Simulation summary

orthorhombic CoRh3Pt [Cmcm] by r2SCAN+SOC => magnetocrystalline anisotropy coefficient 1.11 MJ/m³, magnetocrystalline anisotropy (MCA) 0.47 meV per magnetic atom
monoclinic Pt2ZnSi2 [C2/m] by DFT (r2SCAN) => EFG asymmetry parameter η at the Si site 0.16
trigonal BaInIrO6 [P312] by DFT (r2SCAN) => T_CW 26 K
NiMnP2O7 [C2], at 300 K by r2SCAN+U => C_v-weighted anharmonic phonon linewidth as % of frequency 5.4
rhombohedral TiNb3O6 [R-3] by GW (G₀W₀@r2SCAN) => computed band gap E_g 1.2 eV
tetragonal CsKHgO2 [I4mm] by DFT (r2SCAN) => principal EFG component V_zz at the Hg site -80.8 ×10²¹ V/m², EFG asymmetry parameter η at the Hg site 0.00, magnitude of C_Q(Hg) 756 MHz, highest pure quadrupole resonance frequency of mercury 378 MHz
Mn2FeTi3(PO4)6 [R3] by r2SCAN+U shifted to the HSE06 gap => energy at which direct absorption first reaches 10 per micrometre 3.93 eV
orthorhombic CePt [Cmcm] by DFT (r2SCAN) => principal EFG component V_zz at the Pt site 18.2 ×10²¹ V/m², EFG asymmetry parameter η at the Pt site 0.53
Rb2Hg2PuTe4 [C2/m] by r2SCAN+rVV10 => magnitude of C_Q(Hg) 107 MHz, highest pure quadrupole resonance frequency of mercury 57.4 MHz
Pb0.873Sn0.127S [Fm-3m], random alloy by hybrid DFT (HSE06) => computed band gap E_g 0.6 eV
monoclinic InSiTe3 [C2/m] by r2SCAN+rVV10 => per-axis rms displacement of In atoms from equilibrium at 298 K 0.132 Å, per-axis rms displacement of Si atoms from equilibrium at 298 K 0.112 Å, per-axis rms displacement of Te atoms from equilibrium at 298 K 0.118 Å
tetragonal Ti8FeZn3 [P4/mmm] by DFT (r2SCAN) => electron count per formula unit in the interstitial region 0.67
monoclinic IrPt2B2 [C2/m] by DFT (r2SCAN) => principal EFG component V_zz at the Ir site -2.85 ×10²¹ V/m², EFG asymmetry parameter η at the Ir site 0.20, magnitude of C_Q(Ir) 56.2 MHz, highest pure quadrupole resonance frequency of iridium 28.3 MHz
Fe3CoPd12 [P4/mmm] by DFT (r2SCAN) => distance to the convex hull 21 meV/atom, N(E_F) 0.62 per eV per atom, γ_bare 23.5 mJ/(mol K²)
orthorhombic La3AuN [Ima2], 197Au Mössbauer spectroscopy by r2SCAN+rVV10 => QS(Au) -0.60 mm/s, principal EFG component V_zz at the Au site -5.52 ×10²¹ V/m², EFG asymmetry parameter η at the Au site 0.39
orthorhombic Rb4Mg3H10 [Cmce], electron transport by HSE06+SOC => S at carrier concentration 1e+21 cm⁻³ and T = 300 K -38 μV/K
orthorhombic ordered ZnTe0.8S0.2 [Imm2], native S interstitial by r2SCAN+rVV10 with HSE06 band edges (remark: further charges may be stable) => ε(0/2-) − E_v 1.50 eV, E_c − ε(0/2-) 0.47 eV
triclinic Cs2HgIn2Cl6 [P-1] by r2SCAN+rVV10 => principal EFG component V_zz at the Hg site 5.85 ×10²¹ V/m², EFG asymmetry parameter η at the Hg site 0.81
monoclinic YSc5N6 [C2/m], Sc vacancy, site 4g at 0 0.33 0 by hybrid DFT (HSE06) => ε(3+/3-) − E_v 0.31 eV, E_c − ε(3+/3-) 0.65 eV
Ba4Ir2O9 [P-3m1] by DFT (r2SCAN) => principal EFG component V_zz at the Ir site -6.02 ×10²¹ V/m², EFG asymmetry parameter η at the Ir site 0.00, magnitude of C_Q(Ir) 119 MHz, highest pure quadrupole resonance frequency of iridium 59.4 MHz
orthorhombic Al5As3Se3 [Pmm2] by DFT (r2SCAN) => per-axis rms displacement of Al atoms from equilibrium at 0 K 0.052 Å, per-axis rms displacement of As atoms from equilibrium at 0 K 0.041 Å, per-axis rms displacement of Se atoms from equilibrium at 0 K 0.045 Å
a-Al0.8P0.2O1.7/Ge7Sn gate stack by DFT (r2SCAN) (remark: a learned potential made the glass; this method failed its lab check) => density of the insulating layer 2.530 g/cm^3, electronic dielectric constant of the gate insulator 2.348
tetragonal LaIr2B2C [I4/mmm] by DFT (r2SCAN) => principal EFG component V_zz at the C site -2.39 ×10²¹ V/m²
RhAuBi4 [P4/mmm] by r2SCAN+rVV10 => principal EFG component V_zz at the Au site -1.85 ×10²¹ V/m², EFG asymmetry parameter η at the Au site 0.00, magnitude of C_Q(Au) 24.5 MHz, highest pure quadrupole resonance frequency of gold 12.3 MHz